HSE06 on r²SCAN geometries run on aluminum nitride [P63mc], ordered Fe-for-Al substitution (1 per 8 Al sites), wurtzite, charge-neutral Al7FeN8 supercell, space group P3m1, uniaxial tension along [0001], other stress components relaxed (remark: on a coarse k-mesh that may miss the band edges) finished: bandgap between the highest occupied and lowest unoccupied states at the maximum of the r2SCAN stress–strain curve (zero if the guest species contributes free carriers) = 2.81 eV
HSE06 on r²SCAN geometries run on hexagonal silicon carbide [P63mc], 4H, (0001)[2-1-10] shear, all other stress components relaxed (remark: on a coarse k-mesh that may miss the band edges) finished: band gap at the r2SCAN maximum stress = 0.31 eV
HSE06 on r²SCAN geometries run on cubic boron nitride [F-43m], sheared along [-1-12] on (111), cell otherwise free to relax (remark: on a coarse k-mesh that may miss the band edges) finished: band gap at the r2SCAN maximum stress = 3.28 eV
r2SCAN run on La2O3 [P-3m1], A-type structure, in shear on (10-11) along [-12-10], other stresses relaxed (remark: the indices depend on the axes' setting, which may be turned 180° about c from the usual one; on a k-mesh that may miss the band edges) finished: theoretical Eg at 17.5% strain in shear = 3.94 eV, theoretical Eg at 21% strain in shear = 3.91 eV, theoretical Eg at 24.5% strain in shear = 3.91 eV, theoretical Eg at 28% strain in shear = 3.93 eV, theoretical Eg at 31.5% strain in shear = 3.94 eV, theoretical Eg at 35% strain in shear = 3.96 eV
HSE06 run on the Σ3 (33-1)/(1 1 13)[1-10] asymmetric tilt grain boundary in diamond-cubic Si (remark: from thin grains and few k-points, so it can be tenths of an eV off) finished: theoretical forbidden gap = 0.00 eV
rev-vdW-DF2 run on free-standing monolayer 2H-MoSe2 finished: theoretical E_gap = 1.49 eV
HSE06 run on Σ3 (55-1)/(117) asymmetric tilt boundary with a [1-10] tilt axis in diamond-structured C (remark: from thin grains and few k-points, so it can be tenths of an eV off; the two grains' band edges are offset, which narrows the gap; the boundary was relaxed in a higher electronic state) finished: theoretical forbidden gap = 2.61 eV, highest occupied level relative to the bulk VBM = 0.00 eV, lowest unoccupied level measured from the bulk CBM = -2.56 eV
r2SCAN run on rhombohedral alumina [R-3c], corundum structure, uniaxial tension along [0001], all other stress components relaxed (remark: on a k-mesh that may miss the band edges; past the first instability in r2SCAN) finished: theoretical band gap at 15% tensile strain = 4.75 eV, theoretical band gap at 17.5% tensile strain = 4.24 eV, theoretical band gap at 20% tensile strain = 3.77 eV, theoretical band gap at 21.2% tensile strain = 3.55 eV, theoretical band gap at 22.5% tensile strain = 3.37 eV
HSE06 run on free-standing monolayer MoS2 (2H) under 2% biaxial compression finished: theoretical E_gap = 2.50 eV
r2SCAN run on hexagonal zinc oxide [P63mc], cleavage along the (10-10) plane, wurtzite, cleaved across the 1.87 Å interlayer spacing, mixed Zn/O termination on both faces (remark: on a k-mesh that may miss the band edges) finished: theoretical Eg with the two halves rigidly pulled apart by 1.4 Å = 0.83 eV, theoretical Eg with the two halves rigidly pulled apart by 1.9 Å = 0.76 eV, theoretical Eg with the two halves rigidly pulled apart by 2.6 Å = 0.76 eV, theoretical Eg with the two halves rigidly pulled apart by 3.6 Å = 0.81 eV
HSE06 on r²SCAN geometries run on gallium arsenide [F-43m], ordered P-for-As substitution (1 per 4 As sites), Ga4As3P (P-43m), uncharged cell, stretched in the [111] direction with all other strains free to relax (remark: on a coarse k-mesh that may miss the band edges) finished: bandgap between the highest occupied and lowest unoccupied states at the maximum of the r2SCAN stress–strain curve (zero if the guest species contributes free carriers) = 0.32 eV
HSE06 on r²SCAN geometries run on cubic germanium [Fd-3m], compressive loading in the [111] direction, uniaxial stress state (remark: on a coarse k-mesh that may miss the band edges) finished: band gap at the r2SCAN maximum stress = 0.00 eV
r2SCAN run on orthorhombic titanium monosilicide [Pnma], freestanding 0.18 nm (010) film, 1-atom-thick layer (remark: partly reconstructed from the ideal cut; magnetic here, unlike the bulk, perhaps spuriously; functionals differ widely on its moments) finished: theoretical energy gap = 0.12 eV
HSE06 run on the (-301) twin boundary in monoclinic HfO2 (remark: from thin grains and few k-points, so it can be tenths of an eV off; the two grains' band edges are offset, which narrows the gap; a lower structure may exist) finished: theoretical forbidden gap = 5.21 eV, highest occupied level relative to the bulk VBM = 0.23 eV, lowest unoccupied level measured from the bulk CBM = -0.01 eV
HSE06 on r²SCAN geometries run on hexagonal silicon nitride [P63/m], beta-Si3N4 lattice, stretched by the same strain along two orthogonal axes in (0001), thickness free to change (remark: on a coarse k-mesh that may miss the band edges) finished: band gap at the r2SCAN maximum stress = 2.14 eV
r2SCAN run on GaN [P63mc], wurtzite structure, under a constant hydrostatic tension of 2 GPa, in tension along [0001], other stresses relaxed, stress and strain counted from the hydrostatic state (remark: on a coarse k-mesh that may miss the band edges) finished: band gap at the r2SCAN maximum stress = 0.93 eV
r2SCAN run on the (321) twin boundary in rutile SnO2 (remark: from thin grains and few k-points, so it can be tenths of an eV off) finished: theoretical forbidden gap = 1.37 eV
r2SCAN run on trigonal silica [P3121], α-quartz prototype, biaxial tensile loading, εxx = εyy, σzz = 0, z ⊥ (11-20) (remark: on a k-mesh that may miss the band edges; past the first instability in r2SCAN) finished: theoretical energy gap Eg at biaxial strain ε = 26% = 1.80 eV, theoretical energy gap Eg at biaxial strain ε = 26.5% = 1.72 eV
HSE06 on r²SCAN geometries run on LiTaO3 [R3c], LiNbO3-type structure, in shear on (01-12) along [01-1-1], other stresses relaxed (remark: on a coarse k-mesh that may miss the band edges) finished: band gap at the r2SCAN maximum stress = 4.94 eV
r2SCAN run on cubic magnesium oxide [Fm-3m], sheared along [1-10] on (110), cell otherwise free to relax (remark: on a k-mesh that may miss the band edges; past the first instability in r2SCAN) finished: theoretical Eg at 17.5% strain in shear = 5.03 eV, theoretical Eg at 21% strain in shear = 4.83 eV, theoretical Eg at 24.5% strain in shear = 4.63 eV, theoretical Eg at 28% strain in shear = 4.45 eV, theoretical Eg at 31.5% strain in shear = 4.28 eV
r2SCAN run on cubic indium phosphide [F-43m], sheared along [1-10] on (110), cell otherwise free to relax (remark: on a k-mesh that may miss the band edges) finished: theoretical Eg at 38.5% strain in shear = 0.00 eV, theoretical Eg at 42% strain in shear = 0.00 eV, theoretical Eg at 45.5% strain in shear = 0.00 eV, theoretical Eg at 49% strain in shear = 0.00 eV, theoretical Eg at 52.5% strain in shear = 0.00 eV, theoretical Eg at 56% strain in shear = 0.00 eV
dielectric-dependent range-separated hybrid r²SCAN run on free-standing monolayer SnSe (puckered) finished: theoretical E_gap = 2.19 eV
r²SCAN+rVV10 run on free-standing monolayer PdSe2 (pentagonal) finished: theoretical E_gap = 1.61 eV
r2SCAN run on AlAs [F-43m], in tension along [110], other stresses relaxed (remark: on a k-mesh that may miss the band edges) finished: theoretical band gap at 27.5% tensile strain = 0.00 eV, theoretical band gap at 28.1% tensile strain = 0.00 eV, theoretical band gap at 28.7% tensile strain = 0.00 eV, theoretical band gap at 29.4% tensile strain = 0.00 eV, theoretical band gap at 30% tensile strain = 0.00 eV, theoretical band gap at 31.2% tensile strain = 0.00 eV